According to r²SCAN, monoclinic MgO4W (gap: HSE06, wavelength: 1000, thickness: 500) has a calculated Kane energy parameter of the lowest vertical band-to-band transition of 1.17 eV.
According to r²SCAN, monoclinic Hg2WO4 (mercury tungsten oxide) (space group C2/c, #15) has a calculated Kane energy parameter of the lowest vertical band-to-band transition of 1.71 eV.